Crystal	Functional	Vertical distance across the interface [angstrom]
Pb(001) on top of BeO(101̄0)	r²SCAN+rVV10	3.20